crystal & system & theory & remark & ΔEb (positive if bound) with respect to F_i 5.1 Å deep in the GaN, EF at midgap(GaN) [eV] & F trapping energy relative to the F interstitial 5.1 Å into GaN (positive = bound), EF = EC of GaN [eV] \\
\hline
N vacancy with added F near the Al₂O₃/GaN(0001) interface & at a depth of 0.9 Å in GaN, measured from interface 2 between its N face (0001̄) and Al₂O₃ & HSE06 & one site in one model; not checked against measurements & 5.08 & 2.84 \\